DFT results

At the r2SCAN level, Mg2Si2P3As (C2) shows a conduction-band effective mass of 0.35 m0.
At the TASK level, Ba4H4At3I (I4mm) shows a conduction-band effective mass of 0.52 m0.
According to SCAN+rVV10, HfZr3O8 (C222, no. 21) has a conduction-band effective mass of 0.65 m0.
According to PBEsol+D3(BJ), SrB2C2 (I4/mcm, no. 140) (remark: doubtful: the gap is so narrow that the bands may be inverted) has a conduction-band effective mass of 0.68 m0.
According to r2SCAN, Sr4SeS5 (Cm, no. 8) (remark: doubtful) has a conduction-band effective mass of 0.46 m0.
At the MN12-L level, LaTeF (P63/mmc) shows a conduction-band effective mass of 0.30 m0.
According to r2SCAN, Zn3SSeTe (Imm2, no. 44) has a conduction-band effective mass of 0.14 m0.
According to MVS, Sc2Te3 (R-3c, no. 167) (remark: doubtful) has a conduction-band effective mass of 0.79 m0.